At the PBE0-D3(BJ) on r2SCAN+rVV10 geometries level, the reaction Al-O + HCl → Al-Cl + H-O of one molecule with one Al-O bond in a-Al2SiO5 (mean over 2 typical bonds) (remark: barely checked against measurements; a learned potential made the glass; probably about 0.2 eV too low, to judge by coupled cluster on molecules; the search is unsure in glasses with a metal; many such bonds gave no path; the molecule may have easier ways to react; at some sites the attacked bond doesn't fully break; at some sites a higher saddle may lie on the way) shows a TS energy (relative to the isolated molecule and bare glass) of 3.02 eV. At the rev-vdW-DF2 on r2SCAN+rVV10 geometries level, the reaction Ge-Se + HF → Ge-F + H-Se of one molecule with one Ge-Se bond in amorphous GeSe2 (at one 2.44 Å bond picked for a low transition state, with the attacked Ge bonded to 2 Se, and the leaving Se to 2 Ge at an angle of 94° to the bond) (remark: barely checked against measurements; a learned potential made the glass; probably about 0.2 eV too low, to judge by coupled cluster on molecules; the attacked bond doesn't fully break) shows a TS energy (relative to the isolated molecule and bare glass) of 0.44 eV and an energy barrier relative to the most stable pre-reaction complex at the bond of 0.81 eV.